formula	space group	method	result
BaInSiH	P3m1	GGA-PBEsol	G$_{VRH}$ 35.15 GPa; Hill Young's modulus E$_{H}$ 84.19 GPa; c$_{11}$ 121.5 GPa; c$_{12}$ 32.91 GPa; c$_{13}$ 24.44 GPa
beta-RbSiH$_{3}$	-	SCAN0	theoretical band gap 3.6 eV